DFT results

Ba6Se3TeS2 (C2/m) was studied in WC (remark: doubtful), where its conduction-band effective mass equals 0.37 m_0.
Within vdW-DF3-opt1, Sr2ScSbO6 (Fm-3m) is found to have a conduction-band effective mass of 0.58 m_0.
Within mBJ, CaMgK2I6 (Pm) is found to have a conduction-band effective mass of 0.65 m_0.
Within r²SCAN, Cs2Ge2O3 (R-3m) is found to have a conduction-band effective mass of 0.30 m_0.
MgZn2CdTe4 (Pm) was studied in r2SCAN+SOC, where its conduction-band effective mass equals 0.12 m_0.
Pb2AlNbO6 (Fm-3m) was studied in LDA, where its conduction-band effective mass equals 0.55 m_0.
Within r²SCAN, Ga4C3 (R-3m) is found to have a conduction-band effective mass of 0.21 m_0.
Within HISS, MgHgZnTe3 (Cm) is found to have a conduction-band effective mass of 0.13 m_0.